First-principles data

the gas-phase dissociative ionization e⁻ + TiCpBr3 → TiCpBr2⁺ + Br + 2 e⁻ / r2SCAN-D4//ωB97X-D3(BJ) (remark: not checked against measurements) / 0 K thermochemical limit for the reaction: 10.66 eV